Simulation summary

Task: estimate the RPBE + defect scattering theory result for an added Al atom in CuAl$_2$ (space group I4/mcm) (having taken the site of one Cu, which it pushed off) (remark: not checked against measurements; less reliable, as a host atom has left its site).
Answer: residual resistivity in the dilute limit (averaged over directions) 4.36 μΩ cm per at.%

Task: estimate the HSE06-D3//r2SCAN+rVV10 result for SiH$_2$Cl$_2$ on AlN(10-10) with every surface Al bonded to one F and every surface N bonded to one H (coverage 1.08 per nm², reacted: split into SiH2FCl (with F from the surface, unbound) and Cl (on Al), 1 Si-Cl bond opened) (remark: not checked against measurements; other products may be lower).
Answer: reactive adsorption energy from the gas (negative if exothermic) -0.80 eV

Task: estimate the LDA on PBEsol geometries result for amorphous Ti$_{45}$W$_{30}$N$_{25}$ (a-Ti$_{45}$W$_{30}$N$_{25}$) (melt-quenched) (remark: its elements have begun to separate, so it may depend on the cell's size; a learned potential made the glass).
Answer: density of states at the Fermi level 0.69 states/(eV atom)

Q: What does HSE give for the V$_{\mathrm{N}}$–Si$_{\mathrm{B}}$ pair in hexagonal BN (at the measured lattice, charge +1, spin 1/2, about C2 symmetry, nucleus: N with 2 B at 1.44 to 1.47 Å and 1 Si at 1.71 Å, 2.83 Å from the atom with the most spin, mean of 2 alike)?
A: The net p spin on the atom (in its PAW sphere) is 0.015 electrons.

Q: What does r²SCAN give for a free-standing 0.63 nm diameter [001] nanowire of Pt$_2$Si (space group I4/mmm) (12 atoms per repeat, as Pt8Si4, 300 K, current along the wire) (remark: not checked against measurements)?
A: The ballistic conductance (Fermi level shifted by -0.2 eV) is 1.97 G₀, the ballistic conductance (Fermi level shifted by -0.1 eV) is 1.89 G₀, the ballistic conductance (Fermi level shifted by +0.1 eV) is 2.90 G₀ and the ballistic conductance (Fermi level shifted by +0.2 eV) is 2.30 G₀.

Q: What does r²SCAN give for a Zn atom (bonded to 4 O; 3.20 Å from the defect) at an O vacancy with one H 2.5 Å away (charge -1; as H on metal; the missing O was bonded to 2 Ga and 1 Zn; the metals nearest to the vacant site are Ga at 1.4 Å, Zn at 1.6 Å, Ga at 2.9 Å, Ga at 3.4 Å and Zn at 3.4 Å) in amorphous InGaZnO_x (In/Ga/Zn molar ratio 2/3/1) (remark: such values missed their lab check; a learned potential made the glass; metals trap two of the electrons, and in HSE06 such forms are almost never as stable as charge +1)?
A: The quadrupole coupling C_Q of ⁶⁷Zn is -35.1 MHz and the field-gradient asymmetry η is 0.69.

Task: estimate the r2SCAN+rVV10//rev-vdW-DF2 result for the reaction Ni(CH2CHCH2)2(g) + 4 chd(g) → Ni(s) + 4 C6H6(g) + 3 C2H4(g) + 3 H2(g) (chd: 1,3-cyclohexadiene) (remark: this method missed its lab check, putting depositions too far uphill).
Answer: electronic reaction energy -0.74 eV, reaction free energy with each gas at 1 bar (200 °C) -4.48 eV, reaction free energy with each gas at 1 bar (300 °C) -5.11 eV and reaction free energy with each gas at 1 bar (400 °C) -5.75 eV

Task: estimate the optB88-vdW//rev-vdW-DF2 result for the reaction W(C$_6$H$_6$)$_2$(g) + 6 O$_2$(g) → W(s) + C$_6$H$_6$(g) + 6 CO$_2$(g) + 3 H$_2$(g) (remark: this method missed its lab check, putting depositions too far uphill).
Answer: electronic reaction energy -26.27 eV, reaction free energy with each gas at 1 bar (200 °C) -28.31 eV, reaction free energy with each gas at 1 bar (300 °C) -28.66 eV and reaction free energy with each gas at 1 bar (400 °C) -29.03 eV

Task: estimate the HSE06 on r2SCAN geometries result for a Zn atom (bonded to 4 O; 3.62 Å from the defect) at an O vacancy holding two H (charge +2; as one H on metal and a hydroxyl; the missing O was bonded to 2 In and 1 Zn; nearest metals Zn at 1.9 Å, In at 2.0 Å, In at 2.0 Å, In at 3.2 Å and Zn at 3.9 Å) in amorphous ternary oxide containing indium and zinc in a mole ratio of 1 to 2 (remark: such values missed their lab check; a learned potential made the glass).
Answer: quadrupole coupling C_Q of ⁶⁷Zn 18.1 MHz

Task: estimate the r2SCAN+rVV10 result for a free-standing (001) slab of antipolar orthorhombic (Pbca) ZrO$_2$ with 6 cation layers (indexed on a 10.1 × 5.3 × 5.1 Å cell, bare, doped with 2 Y for Zr and 1 O vacancy per 53 Å² cell, dopants in the outermost cation layer) (remark: not checked against measurements; includes a lasting rearrangement of the host).
Answer: mean effective coordination number of Y 5.15, mean bond length of Y 2.245 Å, mean Bader charge of Y 2.22 e, shortest distance from Y to Y 4.15 Å, shortest distance from Y to O vacancy 2.42 Å and mean change in the bond vectors far from the dopants 0.02 Å

Q: What does TASK give for interstitial hydrogen near the interface between SiO$_2$ and Si(001) (0.5 Å into the Si from interface 1, bonded to 2 Si at charge +1, bonded to 1 Si at charge -1) (remark: one site in one model; its depth differs with its charge; the same calculation in HSE06 missed its lab check)?
A: The effective correlation energy U (charge 0) is 0.05 eV.

Task: estimate the r2SCAN+rVV10 result for polar orthorhombic (Pca21) HfO2 with Sr on 6.25% of the cation sites and compensating vacancies on 3.12% of the O sites ((001) film at -2% biaxial strain, one quasi-random Hf30Sr2O62 cell, uniform polarization reversal with oxygen crossing the cation planes, through Pbcm).
Answer: mean travel of the anions relative to the cations 0.660 Å and effective charge of an anion over its travel -1.97 e

Task: estimate the r2SCAN-D4/SMD//B3LYP-D4 result for the conversion of S(O)$_2$(OH)(OOH) and Ge(OH)(SiH$_3$)$_3$ to H$_2$SO$_4$ and Ge(OH)(SiH$_3$)$_2$(OSiH$_3$) in an aqueous medium (undissociated molecules at 1 mol/L in pure water, no explicit solvent) (remark: checked against only a few measurements).
Answer: Gibbs energy of reaction at 25 °C -445.2 kJ/mol

Q: What does r²SCAN give for a Ti atom (bonded to 5 N at 2.02 to 2.17 Å and 1 O at 2.18 Å; bonded to the added O; 4.2 Å into the electrode from the electrode's outer plane) at O on N's site (4.2 Å into the electrode from the electrode's outer plane) in a stack of MIM structure with a monoclinic HfO$_2$(010) dielectric and TiN(001) electrodes (remark: one small model of the interface; the stack has a lower, rebuilt form)?
A: The Bader charge of Ti (ground state) is 1.81 e.

Q: What does RPBE//rev-vdW-DF2 give for AlCl3 adsorbed on Al-terminated Al3Ti(110) precovered with 17.1 Al per nm² (1.4 nm² cell) (remark: the same calculation in rev-vdW-DF2 missed its lab check on clean surfaces; the surface itself rearranges)?
A: The adsorption energy (negative if bound) is -0.49 eV and the change in adsorption energy from the clean surface (positive if weaker) is 0.72 eV.

Q: What does RPBE give for W GB diffusion in fcc Ir (along the Σ7 (321)[-111] symmetric tilt GB) (remark: the same calculation in r2SCAN missed its lab check)?
A: The segregation energy from its most stable site in bulk Ir (negative if bound) is -0.01 eV.

Task: estimate the transition-state theory with Eckart tunneling on ωB97M-V//ωB97X-D3(BJ) result for the gas-phase abstraction Zn(C2H5)2 + NH2 → Zn(CH3CH)(C2H5) + NH3.
Answer: log10 of the reaction probability per collision (100 °C, high-pressure limit) -6.2, log10 of the reaction probability per collision (200 °C, high-pressure limit) -5.7, log10 of the reaction probability per collision (300 °C, high-pressure limit) -5.4 and log10 of the reaction probability per collision (400 °C, high-pressure limit) -5.1

Q: What does ωB97X-D3(BJ) give for the gas-phase reaction MoH2Cp2 + Si(OCH3)(OSiH3)3 → MoH(CH3O)Cp2 + SiH(OSiH3)3 (second reactant: a molecular model of a methoxy group; surface modeled: silica)?
A: The reaction entropy at 298 K and 1 bar is -20.7 J/(mol K) and the zero-point contribution to the reaction enthalpy is 1.4 kJ/mol.

Task: estimate the PBEsol on r2SCAN geometries result for dissolved Cd in Au (space group Fm-3m) (remark: the same calculation in r2SCAN missed its lab check on differences between solutes).
Answer: equilibrium activation energy of diffusion by vacancies, from its most stable site 1.28 eV

Q: What does TASK on r2SCAN+rVV10 geometries give for 2H-MoS$_2$ (P63/mmc) with a substitutional Ta_Mo density of 5.8×10²⁰ cm⁻³ (3.12% of the Mo sublattice) (bulk layered crystal, periodic array of neutral dopants, at the undoped r2SCAN+rVV10 lattice, no spin-orbit coupling) (remark: not checked against measurements)?
A: The Fermi level below the valence band edge (undoped host with as many holes in rigid bands) is 0.335 eV and the density of states at the Fermi level (undoped host with as many holes in rigid bands) is 2.8e+21 per eV per cm³.

Task: estimate the LDA result for perovskite SrZrO3 with 2 Sn for Zr in 8 formula units (one quasi-random cell, stress-free, space group P21/m, pseudocubic axes a ≤ b ≤ c) (remark: the same calculation in r2SCAN+rVV10 missed its lab check).
Answer: soft-mode frequency along a 120 cm-1, soft-mode frequency along b 152 cm-1, soft-mode frequency along c 152 cm-1, soft-mode share of the ionic permittivity along a 0.18, soft-mode share of the ionic permittivity along b 0.11 and soft-mode share of the ionic permittivity along c 0.14

Q: What does transition-state theory on r2SCAN+rVV10 with PBEsol's prefactor give for a Ni adatom on Rh(110) (remark: this method missed its lab check on barriers; the slab's magnetism may be an artefact; the prefactor is assumed, and may be tenfold off)?
A: The rate per path of exchange with a surface atom (25 °C) is 4.1 s⁻¹, the rate per path of exchange with a surface atom (100 °C) is 910 s⁻¹, the rate per path of exchange with a surface atom (250 °C) is 440000 s⁻¹ and the rate per path of exchange with a surface atom (400 °C) is 1.3e+07 s⁻¹.

Q: What does LDA give for a bilayer of BiTeI (Te-Bi-I from the bottom) in AbC CbA stacking (sites lettered from the bottom, anions in capitals) (remark: not checked against measurements)?
A: The energy relative to AbC AcB stacking is 90.08 meV per unit cell, the interlayer spacing between the facing atomic planes is 3.849 Å and the electrostatic potential step (vacuum above minus below) is -568.0 mV.

Q: What does HSE give for Pt on Al's site in ScAl7N8 (space group Cm) (an ordered alloy, on the 2a site with 4 N neighbours at a mean 1.91 Å)?
A: The zero phonon line (hole capture at charge -1) is 2.74 eV, the relaxation energy (hole capture at charge -1) is 1.00 eV, the mean phonon energy (hole capture at charge -1) is 47 meV, the classical barrier to nonradiative capture (hole capture at charge -1) is 0.75 eV, the emission peak if radiative (hole capture at charge -1) is 1.74 eV and the emission width at 300 K (hole capture at charge -1) is 0.60 eV.

Task: estimate the PBEsol ΔSCF on r2SCAN+rVV10 geometries result for an O atom (in C3H7O2V; bonded to C and V; accepting an H bond from O) of the adsorbed product of the step O-VO(OiPr)2* + H → O-VO(OiPr)* + iPrOH (earlier: VO(OiPr)3 binds at O-H and loses OiPr as iPrOH) on α-cristobalite SiO$_2$(101) surface with 4.9 single silanol groups per nm² (coverage 0.61 per nm²) (remark: its lab check passed, but had no case like this; the product may have lower forms).
Answer: core-level O 1s binding energy (from the vacuum level of the adsorbate-free surface, calibrated to one measured line) 536.61 eV and core-level O 1s binding-energy shift (relative to the substrate's own line) -1.33 eV

Q: What does RPBE at r2SCAN's lattice give for the V$_{\mathrm{In}}$–Si$_{\mathrm{In}}$ pair in ZB InP (charge -1, C1 symmetry, local vibrational mode: the 3rd highest of 7)?
A: The harmonic wavenumber (64-site cell, one k-point) is 393 cm-1.

Q: What does HSE give for the H$_{\mathrm{i}}$–Sn$_{\mathrm{Ga}}$ pair in wurtzite GaN (net spin 0 μB at charge +2 and 1 μB at charge +1, in a metastable form at charge +2) (remark: one charge is never the lowest (negative U); the pair isn't bound at some charges)?
A: The mass-weighted displacement ΔQ between the charge states (+2/+1) is 4.47 amu^½ Å and the largest displacement of an atom between the charge states (+2/+1) is 0.91 Å.

Q: What does r2SCAN+rVV10 with PBEsol's Born charges and ε∞ give for perovskite BaZrO3 with 1 Nb for Zr and 1 N for O in 8 formula units (lowest arrangement found, stress-free, space group P4, pseudocubic axes a ≤ b ≤ c, single domain at 0 K and fixed strain) (remark: not checked against measurements)?
A: The permittivity between fields of ±1 MV/cm (along b) is 57.1, the polarization induced by 1 MV/cm (along b) is 4.97 μC/cm² and the energy density stored at 1 MV/cm (along b) is 2.46 J/cm³.

Task: estimate the PBEsol with a finer k-mesh on r2SCAN+rVV10 geometries result for (111)-oriented polar orthorhombic Hf$_{0.5}$Zr$_{0.5}$O$_2$ (space group Pca2_1) between short-circuited (0001)-oriented ruthenium electrodes (6 cation planes thick, ordered alloy, hcp Ru strained to fit the film, abrupt single-domain model, polarization counted from cubic fluorite, with Zn in place of all the outermost cations and 1 O removed for each outermost cation at its top interface, polarized away from the top interface) (remark: the same calculation in HSE06 missed its lab check).
Answer: electron barrier (interface that the polarization points away from) 2.60 eV, electron barrier (interface that the polarization points toward) 1.70 eV, hole barrier (interface that the polarization points away from) 1.40 eV and hole barrier (interface that the polarization points toward) 2.31 eV

Q: What does ωB97M-V//r2SCAN+rVV10 give for the ligand transfer F* + SiHCl(CH3)2 → Cl* + SiHF(CH3)2, which hands Cl to a top Li atom (originally bonded to 5 F) on (100) facet of LiF (1.18 nm² cell) (remark: r2SCAN+rVV10 missed its lab check on barriers; the product has a lower form; the saddle covers only part of the step)?
A: The overall barrier (largest rise from any state to a later one, desorption included) is 1.90 eV.

Task: estimate the optB88-vdW//rev-vdW-DF2 result for SiH4 adsorbed on Co/Si-terminated CoSi(100) precovered with 4.3 PF3 per nm² (1.17 nm² cell) (remark: the same calculation in rev-vdW-DF2 missed its lab check on clean surfaces).
Answer: adsorption energy (negative if bound) -1.01 eV

Task: estimate the B2GP-PLYP-D3(BJ)//ωB97X-D3(BJ) result for dissociative attachment of a free electron to gas-phase V(tBu)Cl$_3$, producing VCl$_3$ and the t-butyl anion (remark: not checked against measurements; spin-contaminated).
Answer: thermochemical threshold energy at 0 K 1.62 eV